Computed values

crystal; space group; system; method; result
FeZnSnO4; Imma; Nb_{Sn}, sublattice concentration 1/4; DFT-HSE06; "electronic density of states near the Fermi level (within about 0.4 eV) 0.006 states/eV per atom; total spin magnetic moment of the cell 15 μB; highest spin moment of any atom 3.594 μB"
Ag9Al2Sn; P4/mmm; neutral C_{i}, 24-atom simulation cell; DFT-r2SCAN; electronic density of states near the Fermi level (within about 0.4 eV) 0.274 states/eV per atom